| formula | symmetry | method | remark | magnetic moment [μ_B/atom] |
|---|---|---|---|---|
| Sr3Zn3Ga | C2/m | r2SCAN | the magnetic order is undecided | 0.04 |
| TcCo5Al4 | P4/mmm | r2SCAN | the magnetic order is undecided | 0.43 |
| InNbO3 | Fd-3m | r2SCAN | - | 0.00 |
| Ca3MgIn2 | Cmmm | r2SCAN | - | 0.00 |
| Zr5Se8 | C2/m | r2SCAN | - | 0.00 |
| α-NaMnO2 | C2/m | r²SCAN+U | - | 0.00 |
| K3BP2 | C2/c | HSE06+D3 | - | 0.00 |
| PbS | Pnma | r²SCAN+rVV10 | - | 0.00 |